DFT results

When the complex formed by a missing Al atom and interstitial H in sapphire (alumina) is calculated with hybrid DFT (HSE06) (remark: the host may rearrange around v_Al–H_i(+2); the host may rearrange around v_Al(+1); v_Al can rearrange into a lower defect), the binding energy (positive if they attract) (v_Al(+1) + H_i(+1) → v_Al–H_i(+2)) is 1.46 eV.
When the complex formed by a F atom occupying an O lattice site and antisite N on the O sublattice in sinoite (disilicon dinitride oxide) is calculated with DFT (r2SCAN), the binding energy (positive if they attract) (F_O(+1) + N_O(0) → F_O–N_O(+1)) is 0.02 eV and the binding energy (positive if they attract) (F_O(+1) + N_O(-1) → F_O–N_O(0)) is 0.68 eV.
We ran DFT (r2SCAN) on the complex formed by a substitutional Bi impurity and a substitutional C impurity in diamond-cubic germanium and found that its binding energy (positive if they attract) (Bi_Ge(+1) + C_Ge(0) → Bi_Ge–C_Ge(+1)) is 0.10 eV.
When the complex formed by a Mg atom occupying a Ga lattice site and a missing Ga atom in zincblende gallium phosphide is calculated with hybrid DFT (HSE06) (remark: Mg_Ga–v_Ga can rearrange into a lower defect; v_Ga can rearrange into a lower defect), the binding energy (positive if they attract) (Fermi level at mid-gap) is -0.10 eV and the binding energy (positive if they attract) (Fermi level at the conduction band's bottom) is -0.94 eV.
We ran hybrid DFT (HSE06) on As on Ga's site next to S on As's site in zinc-blende GaAs in F-43m and found that its binding energy (positive if they attract) (As_Ga(0) + S_As(+1) → As_Ga–S_As(+1)) is 0.93 eV.
We ran hybrid DFT (HSE06) on the complex formed by a Si atom occupying a Zn lattice site and a missing O atom in wurtzite zinc oxide and found that its binding energy (positive if they attract) (Si_Zn(+2) + v_O(0) → Si_Zn–v_O(+2)) is -1.16 eV.
We ran PBE0 on the complex formed by a C atom occupying an O lattice site and a Mg atom occupying a Si lattice site in alpha-quartz silica in P3221, No. 154 (remark: C_O–Mg_Si(-3) may not be converged) and found that its binding energy (positive if they attract) (C_O(-1) + Mg_Si(-2) → C_O–Mg_Si(-3)) is -1.93 eV.
When Fe on Ga's site next to S on O's site in beta-Ga2O3 in C2/m is calculated with DFT (r2SCAN), the binding energy (positive if they attract) (Fe_Ga(0) + S_O(+2) → Fe_Ga–S_O(+2)) is 0.15 eV, the binding energy (positive if they attract) (Fe_Ga(0) + S_O(0) → Fe_Ga–S_O(0)) is 0.04 eV and the binding energy (positive if they attract) (Fe_Ga(-1) + S_O(0) → Fe_Ga–S_O(-1)) is 0.21 eV.
We ran hybrid DFT (HSE06) on B on Al's site next to Ga on Al's site in wurtzite AlN in P63mc and found that its binding energy (positive if they attract) (Fermi level at the valence band's top) is 0.06 eV, its binding energy (positive if they attract) (Fermi level at mid-gap) is 0.07 eV, its binding energy (positive if they attract) (Fermi level at the conduction band's bottom) is 0.07 eV and its binding energy (positive if they attract) (between neutral defects) is 0.07 eV.
We ran hybrid DFT (HSE06) on the complex formed by a substitutional C impurity and a substitutional Zn impurity in diamond cubic silicon in Fd-3m, No. 227 and found that its binding energy (positive if they attract) (Fermi level at the valence band's top) is 0.71 eV, its binding energy (positive if they attract) (Fermi level at mid-gap) is 0.67 eV, its binding energy (positive if they attract) (Fermi level at the conduction band's bottom) is 0.64 eV and its binding energy (positive if they attract) (between neutral defects) is 0.71 eV.
When Ti on Hf's site next to Y on Zr's site in HfZrO4 in Pc (an ordered alloy) is calculated with hybrid DFT (HSE06) (remark: the host may rearrange around Ti_Hf–Y_Zr(+1); the host may rearrange around Ti_Hf(+2); the host may rearrange around Y_Zr(+1)), the binding energy (positive if they attract) (Fermi level at the host's own trapped hole's level) is 0.18 eV.
When the complex formed by a P atom occupying a Si lattice site and a Ti atom occupying a Si lattice site in 4H-silicon carbide in P63mc, No. 186 is calculated with DFT (r2SCAN), the binding energy (positive if they attract) (P_Si(+1) + Ti_Si(0) → P_Si–Ti_Si(+1)) is 0.03 eV and the binding energy (positive if they attract) (P_Si(+1) + Ti_Si(-1) → P_Si–Ti_Si(0)) is 0.58 eV.